{"formula": "Ti-Ni-Al compound Ti6NiAl2", "sg": "P-62m", "xc": "r2SCAN meta-GGA", "bulk modulus [GPa]": 130}